TaSbS5 (P2/m) was studied in DFT-PBEsol, where its energy of formation equals -0.2 eV per atom.